TlSiS3 (P-31m, no. 162) / r2SCAN+D3(BJ) (remark: without LO-TO splitting) / ω_max(Γ): 535 cm-1
Sn3Pb2Si3 (Amm2, no. 38) / r2SCAN / density of electronic states g(E) within roughly 0.2 eV on either side of the Fermi level: 0.102 states/eV per atom
IrPdCuGa (F-43m, no. 216) / HSEsol+SOC / calculated energy gap: 0.0 eV
BaSr2O3 (P-3m1) / r2SCAN50 / calculated energy gap: 7.2 eV
Ti4CuAg (P4/mmm, no. 123), with the lattice vectors of Ti4AuAg / PBEsol / ρ(300 K): 44 μΩ cm
TiCuAl6 (Fm-3m, no. 225) / HSE06 (remark: without LO-TO splitting) / ω_max(Γ): 389 cm-1
2H-WSe2 (P63/mmc) / r2SCAN+rVV10 / calculated energy gap: 1.1 eV; vs measured: band gap 1.2 eV (indirect)
Ti2PtCuAl4 (Amm2, no. 38) / LDA (remark: doubtful: it includes the strain energy of another functional's geometry) / formation energy per atom: -0.5 eV atom⁻¹
Sr2Ir2ZnCd3 (Pm) / PBEsol / density of electronic states g(E) within roughly 0.4 eV on either side of the Fermi level: 0.498 states/eV per atom / modulus of rigidity (Hill average): 22.16 GPa / polycrystalline Young's modulus (Hill): 58.89 GPa / maximum phonon frequency at Γ (simulation cell): 203.7 cm-1 / mixing enthalpy with respect to R3m SrIrZn2 and R3m SrIrCd2: -0.412 meV/atom / isotropic Poisson ratio (VRH): 0.329
CsPbBr3 (I4/mcm, no. 140) / LDA / formation energy per atom: -1.7 eV atom⁻¹
Cd3Hg2S5 (R3m, no. 160), -3% uniaxial deformation along [0001], cell otherwise fixed / HSE06 / ⟨d_NN⟩: 2.527 Å / minimum first-shell distance around Hg: 2.534 Å / longest Hg–neighbour distance in the first coordination sphere: 2.542 Å
SnGe (P3m1, no. 156), at 1.5 gigapascals / r2SCAN-L / density of electronic states g(E) within roughly 0.2 eV on either side of the Fermi level: 0.130 states/eV per atom
CaMg5Se6 (C2/m), at 2 GPa / DD-RSH-CAM / calculated energy gap: 3.5 eV
Hf3RuIn2 (P4/mmm, no. 123) / PET-OMAD-S (machine-learned potential) / volume: 20 Å³/atom
Y6SnGeC2 (Fm-3m) / r2SCAN+SOC / volume: 23 Å³/atom
InAlBi2 (P-4m2, no. 115) / LDA / calculated energy gap: 0.0 eV